Computed values

Calculations on ZrSi2O6 (C222) (P = 3 GPa) with HSE06@PBE yield a calculated band gap of 6.83 eV.
With HSEsol, we obtain for BSnN2Cl (I-4m2) a calculated band gap of 2.08 eV.